Calculated properties

Pd3Te2 [R32] / r2SCAN / bulk resistivity at room temperature: 18.0 uOhm cm
ScSnO2 [R-3m] / r2SCAN / bulk resistivity at room temperature: 11.9 uOhm cm